First-principles data

Task: estimate the ωB97X-D3(BJ) result for gaseous Ru(CO)(tBu-dad)⁺ (doublet, rearranged, cation of: carbonyl(1,4-di-tert-butyl-1,4-diazabutadiene)ruthenium).
Answer: Hirshfeld charge on the Ru atom 0.34 e and Hirshfeld spin population on the Ru atom 0.99

Task: estimate the ωB97X-D3(BJ) result for gaseous Ru(vtms)(CO)4 (name: tetracarbonyl(vinyltrimethylsilane)ruthenium).
Answer: Hirshfeld charge on the Ru atom 0.24 e, Hirshfeld charge on the vinyltrimethylsilane ligand -0.18 e, least positive Hirshfeld charge on one carbonyl ligand -0.06 e and most positive Hirshfeld charge on one carbonyl ligand 0.03 e